At the r²SCAN level, HgZnO2 (C2/c, monoclinic) shows a net magnetic moment μ of 0.0 Bohr magnetons per atom.
According to r²SCAN, an oxygen interstitial (O_i) in Zr3Ti (Pm-3m, cubic) has an O–host binding energy for a single guest atom of 6.00 eV, a volume occupied by a single inserted O atom of 2.3 Å^3 and a change in total magnetic moment of the cell on adding one O atom of 0.00 μB.
At the r²SCAN+rVV10 level, Sc2BiSe (P63/mmc) shows an atomic volume of 23 Å³/atom.
At the r²SCAN+U level, Ca4Ti4O11 (P1) shows a bulk modulus K of 156 GPa.
At the r²SCAN level, Pd8SbAs2 (C2/m) shows a modulus of elasticity in shear of 32 GPa and a Young's modulus E of 90 GPa.
At the r²SCAN level, Zr4Ta2C5 (R-3m) shows a modulus of elasticity in shear of 172 GPa and a Young's modulus E of 416 GPa.
According to r²SCAN, the (112) facet of Hf3Pd3Al2 (Cmcm, orthorhombic) has a surface energy σ of 1.7 J m⁻².
At the r²SCAN level, the (110) facet of La5Ru3Ga2 (I2_13, cubic) shows an E_vac − E_F of 2.6 eV.
At the derived from a search for surface states (r²SCAN) level, changchengite (BiIrS) (remark: may differ on a face or cut of like energy; a narrow gap among heavy atoms, without spin-orbit coupling) shows a surface band gap as a percentage of the bulk gap at the semi-local level of 42 %.
According to r²SCAN+rVV10, ScTeSe (Cmcm, orthorhombic) has an elongation of the equilibrium crystal habit of 1.5, a particle flatness (Wulff model) of 1.075, an area fraction of the dominant facet family in the Wulff shape of 39 %, a Wulff-averaged surface energy of 0.47 J m⁻², a formation energy ΔE_f for a 5 nm crystallite of -1.329 eV atom⁻¹ and a degree of sphericity of the equilibrium crystal habit of 0.92.
According to r²SCAN, V2Mo2O11 (R-3m, rhombohedral) has a bulk modulus K of 58 GPa.
At the r²SCAN level, CsTi2OSe2 (P4/mmm, tetragonal) shows a modulus of elasticity in shear of 37 GPa and a Young's modulus E of 90 GPa.
According to G0W0 with spin-orbit coupling, AuSiP (R3m, rhombohedral) has a calculated bandgap of 1.4 eV.
According to a fit to the RPA's screening (on r²SCAN's bands), La2MgO4 (Cmce) has a range-separation parameter μ of 1.42 Å⁻¹.
At the HSE06 level, CaSnGeO5 (C2/c) shows a calculated bandgap of 4.5 eV.
According to r²SCAN, CrCo4 (I4/m, tetragonal) has a bulk modulus K of 160 GPa.